First-principles data

| compound | space group | method | volume [Å³/atom] |
|---|---|---|---|
| Mo2Co3Ag | P-6m2, No. 187 | EAM (force field) | 14.1 |